DFT results

1. hydrogen-free silicon oxycarbide glass with 9 atomic percent carbon (simulated as Si42C10O64), reaction Si-C + NH3 → Si-NH2 + H-C of one molecule with one Si-C bond, mean over 3 typical bonds: PBE0-D3(BJ) on r2SCAN+rVV10 geometries (remark: barely checked against measurements; the glass is a bond-switching model; probably about 0.2 eV too low, to judge by coupled cluster on molecules) barrier height ΔE‡ relative to the infinitely separated molecule and glass 3.18 eV